Computed values

Formula & Symmetry & Case & Functional & Remark & Result \\
\hline
wurtzite GaN & P63mc & vacancy of N, charge +1, atom: Ga with 3 N at 1.93 to 1.94 Å, 1.9 Å from the defect & PBEsol ΔSCF on r2SCAN geometries & such values missed their lab check, which had only other elements & Ga 2p BE shift vs. pristine crystal 0.60 eV \\
amorphous InGaZnO_x (In/Ga/Zn molar ratio 1/3/2) & - & Ga atom (neighbours O at 1.83, 1.88 and 1.89 Å; H at 1.58 Å; nearest metal Ga at 2.99 Å; 1.58 Å from the defect) at an O vacancy holding two H (charge 0; as two H on metals; the missing O was bonded to 2 Ga and 1 Zn; nearest metals Ga at 1.7 Å, Zn at 2.0 Å, Ga at 2.0 Å, Ga at 3.1 Å and In at 3.4 Å) & HSE06 ΔSCF on r2SCAN geometries & not checked against measurements; a learned potential made the glass & ΔBE(Ga 2p) relative to the Ga mean in the defect-free film -0.24 eV \\
amorphous InGaZnO_x (In/Ga/Zn molar ratio 1/1/2) & - & Ga atom (neighbours O at 1.83, 1.84 and 1.85 Å; H at 1.62 Å; nearest metal Ga at 3.08 Å; 1.62 Å from the defect) at an O vacancy holding one H (charge -1; as H on metal; the missing O was bonded to 2 Ga and 1 Zn; nearest metals In at 1.8 Å, Zn at 2.1 Å, Ga at 2.7 Å, In at 3.0 Å and Ga at 3.1 Å) & HSE06 ΔSCF on r2SCAN geometries & not checked against measurements; a learned potential made the glass; it may ionize in a larger cell; metals trap two of the electrons, and in HSE06 such forms are almost never as stable as charge +1; without the cell's charged background, about 0.2 eV higher per unit of positive charge & ΔBE(Ga 2p) relative to the Ga mean in the defect-free film -0.18 eV \\
InGaZnO$_4$ in the amorphous state & - & metal with a share of the trapped electrons at an O vacancy holding one H (charge -1; with two electrons trapped on metals) & LAK ΔSCF on r2SCAN geometries & not checked against measurements; a learned potential made the glass; without the cell's charged background, about 0.2 eV higher per unit of positive charge; some sites may ionize in a larger cell; some sites aren't minima in HSE06; some sites include a lasting rearrangement of the glass; most sites are probably less stable than at charge +1 & avg. ΔBE(Ga 2p) (25 Ga sites, vs. mean Ga BE of the defect-free film) -0.57 eV; Ga 2p binding energy minus its mean value in the defect-free film (minimum over 25 Ga sites) -1.15 eV; Ga 2p core-level binding energy shift relative to the Ga average in the defect-free film (maximum over 25 sites where the atom is Ga) -0.04 eV; avg. ΔBE(In 3d) (36 In sites, vs. mean In BE of the defect-free film) -0.40 eV; In 3d binding energy minus its mean value in the defect-free film (minimum over 36 In sites) -1.03 eV; In 3d core-level binding energy shift relative to the In average in the defect-free film (maximum over 36 sites where the atom is In) 0.44 eV \\
amorphous gallium-zinc oxide (5:1 Ga:Zn) & - & Ga atom (with a share of the trapped electrons; neighbours O at 1.86, 1.90 and 1.93 Å; nearest metal Ga at 2.80 Å; 1.54 Å from the defect) at an O vacancy (charge 0; the missing O was bonded to 2 Ga and 2 Zn; nearest metals Ga at 1.5 Å, Ga at 1.7 Å, Zn at 2.5 Å, Zn at 2.6 Å and Ga at 3.3 Å) & LAK ΔSCF on r2SCAN geometries & not checked against measurements; a learned potential made the glass & ΔBE(Ga 2p) relative to the Ga mean in the defect-free film 0.02 eV \\
amorphous indium-gallium oxide (1:5 In:Ga) & - & Ga atom (neighbours O at 1.81, 1.82, 1.85 and 1.91 Å; nearest metal Ga at 3.17 Å; 2.41 Å from the defect) at interstitial H (charge +1; as a hydroxyl; nearest metals Ga at 2.3 Å, Ga at 2.4 Å, Ga at 2.5 Å, In at 3.1 Å and In at 3.2 Å) & r2SCAN ΔSCF & not checked against measurements; a learned potential made the glass; without the cell's charged background, about 0.2 eV higher per unit of positive charge & ΔBE(Ga 2p) relative to the Ga mean in the defect-free film -0.01 eV \\
amorphous InGaZnO_x (In/Ga/Zn molar ratio 2/3/1) & - & random atom, pristine structure & r2SCAN ΔSCF & not checked against measurements; a learned potential made the glass & average Ga 2p binding energy shift of 4 sites with respect to the Ga average in the defect-free film 0.21 eV; Ga 2p chemical shift with respect to the average Ga 2p binding energy in the defect-free film, lowest of 4 sites -0.15 eV; Ga 2p BE shift vs. the defect-free film's Ga mean (highest of 4 sites) 0.50 eV; site-to-site variation (1σ) in the Ga 2p core-level shift across 4 sites 0.27 eV; average In 3d binding energy shift of 4 sites with respect to the In average in the defect-free film -0.27 eV; In 3d chemical shift with respect to the average In 3d binding energy in the defect-free film, lowest of 4 sites -0.64 eV \\
amorphous InGaZnO_x (In/Ga/Zn molar ratio 1/1/4) & - & Ga atom (neighbours O at 1.81, 1.85, 1.88 and 1.96 Å; nearest metal Zn at 2.95 Å), pristine structure from quench run 4 & HSE06 ΔSCF on r2SCAN geometries & not checked against measurements; a learned potential made the glass & ΔBE(Ga 2p) relative to the Ga mean in the defect-free film 0.47 eV \\